Computed values

* polar orthorhombic (Pca21) ZrO2, (011) film at +1% biaxial strain: r²SCAN+rVV10 average first-shell bond length of Zr 2.151 Å, average first-shell bond length of O 2.150 Å